Computed values

According to hybrid DFT (HSE06), Cl on O's site next to Mg on Zr's site in monoclinic ZrO2 (P21/c) (charge -2, spin 1/2, on the O site with 3 Zr at a mean 2.09 Å, about C1 symmetry, nucleus: Zr with 6 O at 2.12 to 2.29 Å and 1 Cl at 2.48 Å, with the most spin) (remark: hardly checked against measurements for such a metal; the orbital term is left out, and may be large; the isotropic part lacks core polarization) has a ⁹¹Zr anisotropic hyperfine coupling constant b (A∥ = a + 2b) of -11.1 MHz.
At the r2SCAN on HSE06 geometries level, a nearest-neighbor La_Zr–F_O pair in tetragonal ZrSiO₄ (I4₁/amd) (charge +1, spin 1/2, about C1 symmetry, nucleus: Zr with 8 O at 2.05 to 2.31 Å, 2.11 Å from the atom with the most spin) (remark: the defect's images may have set the spin's place; the isotropic part lacks core polarization; in a test radical the isotropic part was over 25% off the all-electron value) shows a ⁹¹Zr anisotropic hyperfine coupling constant b (A∥ = a + 2b) of 0.43 MHz.